Relaxed structures from a DFT study of an adatom of Ti on free-standing monolayer TiS3

They can include metastable forms and reference structures, such as a clean host or a free molecule. Learned potentials proposed many of the starting structures, and made any amorphous part.

A slab (S144Ti49, charge +2), relaxed in rev-vdW-DF2:
193
Lattice="20.3789 0 0 0 19.9702 0 0 0 22" pbc="T T F"
S -0.001 1.463 8.115
S 3.396 1.466 8.102
S 6.794 1.465 8.097
S 10.189 1.464 8.097
S 13.584 1.465 8.097
S 16.982 1.466 8.103
S 0 3.515 8.094
S 3.399 3.52 8.099
S 6.795 3.52 8.098
S 10.19 3.519 8.096
S 13.585 3.52 8.098
S 16.981 3.52 8.099
S 0 6.453 8.103
S 3.397 6.453 8.102
S 6.793 6.453 8.1
S 10.19 6.453 8.099
S 13.586 6.453 8.1
S 16.982 6.453 8.102
S 0 8.506 8.103
S 3.397 8.507 8.102
S 6.793 8.507 8.1
S 10.19 8.507 8.099
S 13.586 8.507 8.1
S 16.983 8.507 8.102
S 0 11.445 8.096
S 3.399 11.44 8.101
S 6.795 11.439 8.099
S 10.19 11.441 8.097
S 13.585 11.439 8.099
S 16.98 11.44 8.101
S 0 13.497 8.117
S 3.396 13.494 8.104
S 6.795 13.494 8.099
S 10.19 13.496 8.099
S 13.585 13.494 8.098
S 16.983 13.494 8.104
S 3.414 16.435 8.116
S 6.793 16.436 8.111
S 10.189 16.436 8.101
S 13.584 16.436 8.112
S 16.964 16.435 8.117
S 3.415 18.495 8.116
S 6.795 18.493 8.111
S 10.19 18.493 8.101
S 13.585 18.493 8.111
S 16.965 18.495 8.115
S -0.001 16.435 8.173
S 0.001 18.494 8.171
Ti 1.708 2.506 9.6
Ti 5.105 2.5 9.596
Ti 8.496 2.494 9.594
Ti 11.883 2.495 9.595
Ti 15.273 2.5 9.596
Ti 18.671 2.507 9.6
Ti 1.701 7.48 9.599
Ti 5.098 7.48 9.598
Ti 8.493 7.48 9.596
Ti 11.886 7.48 9.596
Ti 15.281 7.48 9.598
Ti 18.679 7.48 9.599
Ti 1.708 12.454 9.602
Ti 5.105 12.46 9.598
Ti 8.496 12.465 9.596
Ti 11.884 12.465 9.596
Ti 15.274 12.46 9.598
Ti 18.672 12.454 9.602
Ti 1.763 17.465 9.598
Ti 5.127 17.465 9.619
Ti 8.503 17.465 9.601
Ti 11.876 17.465 9.601
Ti 15.252 17.465 9.619
Ti 18.615 17.466 9.598
S 5.1 0 10.498
S 15.278 0 10.498
S 1.7 4.983 10.501
S 5.095 4.984 10.498
S 8.492 4.984 10.495
S 11.887 4.984 10.495
S 15.283 4.985 10.498
S 18.679 4.983 10.502
S 1.7 9.977 10.502
S 5.095 9.975 10.499
S 8.492 9.976 10.495
S 11.887 9.976 10.495
S 15.284 9.975 10.499
S 18.68 9.977 10.502
S 1.712 14.979 10.529
S 5.1 14.96 10.5
S 8.491 14.968 10.492
S 11.888 14.968 10.492
S 15.28 14.96 10.5
S 18.667 14.979 10.529
S 1.711 19.951 10.527
S 8.491 19.962 10.491
S 11.887 19.962 10.491
S 18.667 19.951 10.528
S 0.001 2.514 11.367
S 3.406 2.489 11.382
S 6.799 2.489 11.381
S 10.19 2.487 11.379
S 13.58 2.489 11.381
S 16.973 2.49 11.382
S 0 7.48 11.379
S 3.399 7.48 11.381
S 6.795 7.48 11.38
S 10.19 7.48 11.379
S 13.585 7.48 11.38
S 16.98 7.48 11.381
S 0 12.448 11.37
S 3.406 12.471 11.384
S 6.799 12.471 11.382
S 10.19 12.473 11.381
S 13.581 12.471 11.382
S 16.973 12.471 11.384
S 0 17.465 11.401
S 3.398 17.465 11.411
S 6.798 17.465 11.396
S 10.189 17.465 11.389
S 13.58 17.465 11.396
S 16.98 17.465 11.412
Ti 0 0.092 12.243
Ti 0 14.87 12.245
Ti 3.467 0.007 12.276
Ti 6.826 0.006 12.284
Ti 10.19 0.001 12.28
Ti 13.554 0.006 12.284
Ti 16.912 0.007 12.277
Ti 0 4.999 12.29
Ti 3.401 4.993 12.285
Ti 6.798 4.991 12.278
Ti 10.19 4.989 12.277
Ti 13.582 4.991 12.278
Ti 16.979 4.993 12.285
Ti 0 9.961 12.29
Ti 3.4 9.967 12.286
Ti 6.798 9.969 12.279
Ti 10.19 9.971 12.278
Ti 13.582 9.97 12.279
Ti 16.979 9.967 12.286
Ti 3.466 14.952 12.278
Ti 6.825 14.954 12.286
Ti 10.189 14.96 12.281
Ti 13.555 14.954 12.286
Ti 16.913 14.952 12.279
Ti 0 17.465 13.689
S 5.103 1.031 13.79
S 8.497 1.028 13.784
S 11.88 1.029 13.784
S 15.273 1.031 13.789
S 1.669 1.086 13.756
S 18.707 1.086 13.755
S 1.702 3.963 13.786
S 5.099 3.962 13.776
S 8.493 3.961 13.775
S 11.887 3.961 13.775
S 15.281 3.962 13.776
S 18.678 3.964 13.786
S 1.7 6.028 13.774
S 5.099 6.015 13.78
S 8.493 6.015 13.776
S 11.886 6.015 13.776
S 15.28 6.016 13.78
S 18.679 6.029 13.774
S 1.7 8.931 13.775
S 5.099 8.944 13.78
S 8.493 8.945 13.777
S 11.886 8.945 13.777
S 15.28 8.944 13.78
S 18.679 8.931 13.775
S 1.702 10.996 13.787
S 5.099 10.998 13.777
S 8.493 10.999 13.776
S 11.887 10.999 13.776
S 15.281 10.998 13.777
S 18.678 10.996 13.787
S 1.67 13.873 13.758
S 5.103 13.93 13.792
S 8.497 13.932 13.785
S 11.882 13.932 13.785
S 15.276 13.93 13.792
S 18.71 13.873 13.758
S 5.134 15.987 13.781
S 8.503 15.99 13.781
S 11.876 15.99 13.781
S 15.245 15.987 13.781
S 5.137 18.944 13.779
S 8.505 18.941 13.78
S 11.876 18.941 13.78
S 15.243 18.944 13.78
S 1.792 15.968 13.906
S 18.587 15.969 13.906
S 1.794 18.96 13.9
S 18.585 18.96 13.9

A slab (S240Ti81, charge +2), relaxed in r2SCAN+rVV10:
321
Lattice="27.2093 0 0 0 25.0337 0 0 0 22" pbc="T T F"
S -0.001 1.483 8.131
S 3.4 1.488 8.117
S 6.804 1.487 8.109
S 10.205 1.485 8.106
S 13.605 1.483 8.105
S 17.004 1.483 8.107
S 20.404 1.487 8.11
S 23.807 1.488 8.117
S 0.001 3.517 8.113
S 3.405 3.522 8.117
S 6.805 3.521 8.112
S 10.205 3.519 8.107
S 13.605 3.518 8.106
S 17.004 3.518 8.107
S 20.405 3.521 8.112
S 23.805 3.522 8.117
S 0 6.486 8.124
S 3.4 6.488 8.12
S 6.802 6.488 8.116
S 10.203 6.487 8.113
S 13.605 6.487 8.112
S 17.006 6.487 8.113
S 20.408 6.488 8.116
S 23.809 6.488 8.12
S 0 8.519 8.118
S 3.401 8.521 8.119
S 6.802 8.522 8.116
S 10.203 8.521 8.113
S 13.605 8.521 8.112
S 17.006 8.521 8.113
S 20.407 8.522 8.116
S 23.808 8.521 8.119
S 0 11.489 8.118
S 3.401 11.487 8.119
S 6.802 11.487 8.116
S 10.203 11.487 8.114
S 13.605 11.487 8.113
S 17.006 11.487 8.114
S 20.407 11.487 8.116
S 23.808 11.487 8.119
S 0 13.523 8.124
S 3.4 13.521 8.12
S 6.802 13.521 8.116
S 10.203 13.521 8.113
S 13.605 13.521 8.112
S 17.006 13.521 8.113
S 20.408 13.521 8.116
S 23.809 13.521 8.12
S 0 16.492 8.114
S 3.404 16.487 8.118
S 6.805 16.487 8.112
S 10.205 16.49 8.107
S 13.605 16.491 8.106
S 17.004 16.49 8.107
S 20.405 16.487 8.113
S 23.805 16.487 8.118
S 0.001 18.525 8.132
S 3.402 18.521 8.118
S 6.805 18.522 8.111
S 10.205 18.524 8.106
S 13.605 18.525 8.105
S 17.004 18.526 8.107
S 20.405 18.522 8.11
S 23.809 18.521 8.117
S 3.417 21.502 8.121
S 6.805 21.503 8.115
S 10.206 21.503 8.102
S 13.605 21.503 8.101
S 17.003 21.503 8.105
S 20.402 21.503 8.115
S 23.79 21.502 8.122
S 3.421 23.54 8.122
S 6.808 23.539 8.115
S 10.207 23.539 8.102
S 13.605 23.539 8.101
S 17.003 23.539 8.104
S 20.404 23.539 8.115
S 23.792 23.54 8.121
S -0.002 21.503 8.174
S 0.002 23.54 8.173
Ti 1.712 2.517 9.616
Ti 5.117 2.51 9.612
Ti 8.514 2.504 9.608
Ti 11.908 2.501 9.606
Ti 15.301 2.501 9.606
Ti 18.695 2.504 9.608
Ti 22.092 2.51 9.612
Ti 25.497 2.517 9.616
Ti 1.702 7.507 9.619
Ti 5.105 7.506 9.617
Ti 8.506 7.505 9.614
Ti 11.905 7.504 9.612
Ti 15.304 7.504 9.612
Ti 18.703 7.505 9.614
Ti 22.104 7.506 9.617
Ti 25.507 7.507 9.619
Ti 1.703 12.502 9.618
Ti 5.106 12.503 9.616
Ti 8.506 12.504 9.614
Ti 11.905 12.504 9.612
Ti 15.304 12.504 9.612
Ti 18.703 12.504 9.614
Ti 22.103 12.503 9.616
Ti 25.506 12.502 9.618
Ti 1.712 17.492 9.617
Ti 5.117 17.499 9.613
Ti 8.515 17.505 9.608
Ti 11.908 17.507 9.606
Ti 15.301 17.507 9.606
Ti 18.695 17.505 9.608
Ti 22.093 17.499 9.613
Ti 25.498 17.492 9.617
Ti 1.767 22.521 9.604
Ti 5.142 22.521 9.625
Ti 8.526 22.521 9.607
Ti 11.911 22.521 9.602
Ti 15.298 22.521 9.602
Ti 18.684 22.521 9.607
Ti 22.068 22.522 9.625
Ti 25.443 22.522 9.605
S 22.098 -0.002 10.506
S 1.702 4.994 10.52
S 5.104 4.997 10.515
S 8.505 4.998 10.509
S 11.905 4.998 10.506
S 15.305 4.998 10.506
S 18.704 4.998 10.509
S 22.106 4.997 10.515
S 25.507 4.994 10.52
S 1.7 10.004 10.516
S 5.102 10.004 10.515
S 8.503 10.004 10.512
S 11.904 10.004 10.51
S 15.305 10.004 10.51
S 18.706 10.004 10.512
S 22.107 10.004 10.515
S 25.509 10.004 10.516
S 1.703 15.015 10.521
S 5.104 15.012 10.515
S 8.505 15.011 10.509
S 11.905 15.011 10.506
S 15.305 15.011 10.506
S 18.704 15.011 10.509
S 22.106 15.012 10.515
S 25.507 15.015 10.52
S 1.717 20.032 10.535
S 5.111 20.011 10.507
S 8.506 20.018 10.499
S 11.904 20.019 10.497
S 15.305 20.019 10.497
S 18.705 20.018 10.499
S 22.099 20.011 10.506
S 25.495 20.033 10.535
S 1.716 25.011 10.534
S 5.111 25.031 10.506
S 8.505 25.025 10.498
S 11.904 25.024 10.497
S 15.305 25.024 10.497
S 18.703 25.025 10.498
S 25.492 25.011 10.534
S 0 2.514 11.376
S 3.41 2.491 11.388
S 6.811 2.495 11.383
S 10.207 2.493 11.379
S 13.605 2.493 11.378
S 17.002 2.493 11.38
S 20.399 2.495 11.384
S 23.799 2.491 11.388
S 0 7.5 11.389
S 3.402 7.5 11.388
S 6.804 7.501 11.387
S 10.205 7.501 11.384
S 13.605 7.501 11.383
S 17.005 7.501 11.384
S 20.405 7.501 11.387
S 23.807 7.5 11.388
S 0 12.509 11.389
S 3.403 12.509 11.389
S 6.804 12.508 11.387
S 10.205 12.508 11.384
S 13.605 12.508 11.383
S 17.005 12.508 11.384
S 20.405 12.508 11.387
S 23.807 12.509 11.389
S 0 17.494 11.377
S 3.411 17.517 11.389
S 6.811 17.514 11.384
S 10.207 17.516 11.379
S 13.605 17.516 11.378
S 17.002 17.516 11.38
S 20.399 17.514 11.384
S 23.799 17.517 11.388
S 0.001 22.524 11.395
S 3.411 22.521 11.403
S 6.813 22.521 11.389
S 10.207 22.521 11.379
S 13.605 22.521 11.375
S 17.003 22.521 11.378
S 20.397 22.521 11.389
S 23.798 22.521 11.403
Ti 0 0.088 12.234
Ti 0 19.92 12.235
Ti 3.478 0.003 12.271
Ti 6.845 0.007 12.279
Ti 10.222 0 12.272
Ti 20.364 0.006 12.278
Ti 23.731 0.001 12.272
Ti 0 5.014 12.294
Ti 3.409 5.008 12.289
Ti 6.812 5.006 12.282
Ti 10.209 5.003 12.279
Ti 13.605 5.002 12.277
Ti 17 5.003 12.279
Ti 20.397 5.006 12.283
Ti 23.8 5.009 12.289
Ti 0 10.005 12.288
Ti 3.404 10.005 12.286
Ti 6.806 10.005 12.284
Ti 10.206 10.005 12.282
Ti 13.605 10.005 12.281
Ti 17.003 10.005 12.282
Ti 20.403 10.005 12.284
Ti 23.805 10.005 12.286
Ti 0 14.995 12.295
Ti 3.409 15 12.29
Ti 6.812 15.003 12.283
Ti 10.209 15.006 12.279
Ti 13.605 15.007 12.277
Ti 17 15.006 12.279
Ti 20.398 15.003 12.283
Ti 23.801 15.001 12.29
Ti 3.478 20.006 12.274
Ti 6.846 20.003 12.279
Ti 10.222 20.01 12.272
Ti 13.605 20.014 12.27
Ti 16.987 20.013 12.272
Ti 20.364 20.003 12.28
Ti 23.732 20.007 12.271
Ti 13.605 25.029 12.27
Ti 16.987 25.029 12.272
Ti 0.002 22.521 13.684
S 5.108 1.016 13.788
S 8.515 1.015 13.781
S 11.909 1.011 13.773
S 15.301 1.011 13.773
S 18.692 1.015 13.78
S 22.096 1.016 13.787
S 25.536 1.05 13.757
S 1.666 1.051 13.758
S 1.705 3.99 13.793
S 5.109 3.986 13.781
S 8.508 3.985 13.779
S 11.906 3.983 13.777
S 15.303 3.983 13.777
S 18.701 3.985 13.779
S 22.101 3.986 13.781
S 25.504 3.991 13.793
S 1.702 6.027 13.784
S 5.107 6.02 13.787
S 8.508 6.019 13.782
S 11.906 6.017 13.779
S 15.303 6.017 13.779
S 18.701 6.019 13.782
S 22.102 6.02 13.787
S 25.507 6.028 13.783
S 1.701 8.988 13.786
S 5.104 8.988 13.784
S 8.505 8.988 13.783
S 11.905 8.988 13.781
S 15.304 8.988 13.781
S 18.704 8.988 13.783
S 22.106 8.988 13.784
S 25.508 8.988 13.786
S 1.701 11.021 13.786
S 5.104 11.021 13.784
S 8.505 11.022 13.783
S 11.905 11.022 13.781
S 15.304 11.022 13.781
S 18.704 11.022 13.783
S 22.106 11.021 13.784
S 25.508 11.021 13.786
S 1.702 13.981 13.783
S 5.107 13.989 13.787
S 8.508 13.99 13.782
S 11.906 13.992 13.779
S 15.303 13.992 13.779
S 18.701 13.99 13.782
S 22.102 13.989 13.787
S 25.507 13.981 13.783
S 1.706 16.017 13.795
S 5.109 16.022 13.782
S 8.508 16.024 13.779
S 11.906 16.027 13.777
S 15.303 16.027 13.777
S 18.702 16.024 13.779
S 22.101 16.022 13.783
S 25.505 16.017 13.795
S 1.67 18.956 13.757
S 5.112 18.992 13.788
S 8.516 18.994 13.781
S 11.909 18.998 13.774
S 15.301 18.998 13.774
S 18.694 18.994 13.781
S 22.099 18.993 13.787
S 25.539 18.958 13.757
S 5.15 21.028 13.775
S 8.526 21.03 13.774
S 11.911 21.034 13.77
S 15.299 21.034 13.77
S 18.685 21.03 13.775
S 22.062 21.029 13.774
S 5.151 24.014 13.772
S 8.526 24.013 13.773
S 11.911 24.009 13.771
S 15.299 24.009 13.771
S 18.685 24.013 13.774
S 22.06 24.014 13.773
S 1.796 21.027 13.895
S 25.415 21.028 13.899
S 1.797 24.016 13.893
S 25.416 24.014 13.896

A slab (S144Ti49, charge +1, net moment 1 μB), relaxed in rev-vdW-DF2:
193
Lattice="20.3789 0 0 0 19.9702 0 0 0 22" pbc="T T F"
S 0 1.459 8.12
S 3.397 1.463 8.109
S 6.794 1.462 8.105
S 10.189 1.461 8.105
S 13.584 1.462 8.105
S 16.982 1.463 8.109
S 0 3.513 8.094
S 3.401 3.518 8.102
S 6.796 3.518 8.103
S 10.189 3.517 8.102
S 13.583 3.518 8.103
S 16.978 3.518 8.102
S 0 6.453 8.104
S 3.397 6.453 8.104
S 6.793 6.452 8.103
S 10.189 6.452 8.102
S 13.586 6.452 8.103
S 16.982 6.453 8.104
S 0 8.507 8.104
S 3.397 8.507 8.104
S 6.793 8.507 8.103
S 10.189 8.507 8.102
S 13.586 8.507 8.103
S 16.982 8.507 8.104
S 0 11.447 8.094
S 3.4 11.442 8.102
S 6.795 11.442 8.103
S 10.189 11.443 8.102
S 13.583 11.441 8.103
S 16.979 11.442 8.102
S 0 13.501 8.12
S 3.397 13.497 8.109
S 6.795 13.497 8.105
S 10.189 13.499 8.105
S 13.584 13.497 8.104
S 16.982 13.497 8.109
S 3.418 16.435 8.114
S 6.797 16.436 8.115
S 10.189 16.436 8.107
S 13.582 16.436 8.115
S 16.961 16.435 8.114
S 3.418 18.495 8.114
S 6.797 18.494 8.115
S 10.189 18.493 8.107
S 13.582 18.493 8.115
S 16.961 18.495 8.114
S 0 16.436 8.167
S 0 18.495 8.167
Ti 1.707 2.503 9.604
Ti 5.105 2.497 9.604
Ti 8.495 2.491 9.603
Ti 11.883 2.491 9.603
Ti 15.274 2.497 9.604
Ti 18.671 2.503 9.604
Ti 1.7 7.48 9.603
Ti 5.097 7.48 9.603
Ti 8.492 7.48 9.602
Ti 11.886 7.48 9.602
Ti 15.282 7.48 9.603
Ti 18.679 7.48 9.603
Ti 1.707 12.457 9.604
Ti 5.105 12.463 9.604
Ti 8.495 12.468 9.603
Ti 11.883 12.468 9.603
Ti 15.274 12.463 9.604
Ti 18.672 12.457 9.604
Ti 1.765 17.465 9.595
Ti 5.126 17.465 9.623
Ti 8.502 17.465 9.61
Ti 11.877 17.465 9.61
Ti 15.252 17.465 9.623
Ti 18.614 17.465 9.595
S 5.102 -0.002 10.505
S 15.277 -0.002 10.505
S 1.699 4.984 10.503
S 5.095 4.985 10.501
S 8.492 4.984 10.499
S 11.887 4.984 10.499
S 15.283 4.985 10.501
S 18.679 4.984 10.503
S 1.699 9.976 10.503
S 5.095 9.975 10.501
S 8.492 9.975 10.499
S 11.887 9.976 10.499
S 15.284 9.975 10.501
S 18.68 9.976 10.503
S 1.713 14.981 10.529
S 5.102 14.961 10.505
S 8.492 14.968 10.5
S 11.887 14.968 10.499
S 15.277 14.961 10.505
S 18.666 14.981 10.529
S 1.713 19.951 10.528
S 8.492 19.962 10.499
S 11.887 19.962 10.499
S 18.665 19.951 10.528
S 0 2.514 11.371
S 3.403 2.49 11.386
S 6.797 2.489 11.387
S 10.189 2.488 11.386
S 13.582 2.489 11.387
S 16.976 2.49 11.386
S 0 7.48 11.379
S 3.398 7.48 11.382
S 6.794 7.48 11.382
S 10.189 7.48 11.382
S 13.584 7.48 11.382
S 16.98 7.48 11.382
S 0 12.445 11.37
S 3.403 12.469 11.386
S 6.797 12.47 11.387
S 10.189 12.472 11.386
S 13.582 12.47 11.387
S 16.976 12.47 11.386
S 0 17.467 11.394
S 3.398 17.465 11.412
S 6.797 17.465 11.402
S 10.189 17.465 11.397
S 13.582 17.465 11.402
S 16.98 17.465 11.412
Ti 0 0.097 12.248
Ti 0 14.861 12.248
Ti 3.459 0.008 12.283
Ti 6.82 0.003 12.29
Ti 13.559 0.003 12.289
Ti 16.92 0.007 12.283
Ti 0 4.997 12.289
Ti 3.399 4.991 12.285
Ti 6.797 4.988 12.279
Ti 10.189 4.987 12.279
Ti 13.582 4.989 12.279
Ti 16.98 4.991 12.285
Ti 0 9.963 12.29
Ti 3.399 9.969 12.286
Ti 6.797 9.971 12.279
Ti 10.189 9.972 12.279
Ti 13.582 9.971 12.279
Ti 16.98 9.969 12.286
Ti 3.459 14.952 12.284
Ti 6.82 14.956 12.29
Ti 10.189 14.962 12.286
Ti 13.559 14.956 12.29
Ti 16.92 14.952 12.283
Ti 10.189 19.968 12.286
Ti 0 17.465 13.676
S 5.107 1.029 13.8
S 8.498 1.026 13.793
S 11.88 1.026 13.793
S 15.272 1.029 13.799
S 1.672 1.091 13.767
S 18.706 1.091 13.767
S 1.701 3.961 13.787
S 5.098 3.96 13.778
S 8.492 3.959 13.778
S 11.887 3.959 13.778
S 15.281 3.96 13.778
S 18.678 3.961 13.787
S 1.699 6.029 13.776
S 5.098 6.015 13.783
S 8.493 6.014 13.78
S 11.886 6.015 13.78
S 15.281 6.015 13.783
S 18.68 6.029 13.776
S 1.699 8.931 13.776
S 5.098 8.944 13.782
S 8.493 8.945 13.78
S 11.886 8.945 13.78
S 15.281 8.944 13.782
S 18.68 8.931 13.776
S 1.7 10.999 13.786
S 5.098 10.999 13.779
S 8.492 11 13.778
S 11.887 11 13.778
S 15.281 10.999 13.779
S 18.678 10.999 13.787
S 1.672 13.868 13.767
S 5.108 13.93 13.799
S 8.499 13.933 13.793
S 11.88 13.933 13.793
S 15.271 13.93 13.799
S 18.707 13.868 13.767
S 5.128 15.987 13.788
S 8.5 15.991 13.789
S 11.878 15.991 13.789
S 15.251 15.987 13.788
S 5.128 18.942 13.786
S 8.501 18.939 13.788
S 11.878 18.939 13.788
S 15.251 18.942 13.786
S 1.788 15.971 13.899
S 18.591 15.97 13.901
S 1.788 18.96 13.904
S 18.591 18.96 13.906
